We ran DFT-LDA on Pb on the In site in Ag2AuIn (space group P4/mmm, no. 123) (1 of 8 replaced) and found that its D(E) averaged from about 0.4 eV below to about 0.4 eV above EF is 0.315 states/eV per atom.
We ran PBEsol+DMFT on a (001)-oriented surface of Ni4O5Zn (space group Immm, no. 71) (film 7.3 angstroms in thickness) (remark: not the ground state) and found that its maximum long-time d-shell magnetic moment in the paramagnetic phase is 1.910 μB and its maximum equal-time d-shell moment is 1.935 μB.
When neutral interstitial Sc in AcO6ScTe (space group P312, no. 149) (vs. pure elements, 27 atoms/cell) is calculated with mBEEF (remark: doubtful: it includes the strain energy of another functional's geometry), the E_form is -2.03 eV.
When the (010) surface of La5YIn6 (space group Immm) (7.7 Å film) is calculated with GGA-PBEsol, the WF is 3.69 eV.
We ran TPSS on a (010)-oriented surface of Ag2S5Sr2Zr (space group C2/m, no. 12) (film 7.7 angstroms in thickness) (remark: doubtful: it includes the strain energy of another functional's geometry) and found that its surface energy γ is 0.51 J/m².
We ran HSE06 hybrid DFT on the (110) surface of B2CS (space group I-42d) (8.8 Å film) and found that its mean distance to the closest neighbouring atom is 1.645 Å, its slab thickness between the outermost nuclei is 7.748 Å and its shortest nearest-neighbor distance is 1.465 Å.
We ran MACE-MPA-0 (machine-learned potential) on N3O2Ti8 (space group C2/m, no. 12) and found that its Hill-averaged shear modulus GH is 77.43 GPa, its Hill-averaged Young's modulus is 202.3 GPa, its Voigt-Reuss-Hill Poisson ratio ν_VRH is 0.306, its aggregate compressional wave velocity VP is 7.389 km s⁻¹, its polycrystalline transverse sound velocity is 3.905 km s⁻¹ and its Debye temperature ΘD from the average sound velocity is 575.9 K.
When Cd on the Ga site in As4Ga2Sr3 (space group C2/m, no. 12) (1 of 6 replaced) is calculated with HSE06 hybrid DFT, the substitution energy is 0.64 eV.
We ran PBEsol+D3 on Al4As3InSb2 (space group Imm2, no. 44) (remark: doubtful: it includes the strain energy of another functional's geometry) and found that its formation enthalpy is -0.25 eV per atom.
We ran MACE-MPA-0 (machine-learned potential) on AlMg2NaSSe3 (space group Cm, no. 8) and found that its Hill-averaged shear modulus GH is 12.51 GPa, its Hill-averaged Young's modulus is 33.92 GPa, its highest Γ-point phonon frequency of the simulation cell is 389.6 1/cm, its NaMg2AlS4–NaMg2AlSe4 mixing energy (I-42m endmembers as reference) is 5.649 meV atom⁻¹, its Voigt-Reuss-Hill Poisson ratio ν_VRH is 0.355 and its aggregate compressional wave velocity VP is 4.367 km s⁻¹.
When Ag3Zn2 (space group C2/m, no. 12) is calculated with MACE-MPA-0 (machine-learned potential), the formation enthalpy is -0.05 eV per atom.
We ran EV93 on the (110) surface of Mn2FePtNi2 (space group P4mm) (7.7 Å film) and found that its calculated bandgap is 0.00 eV.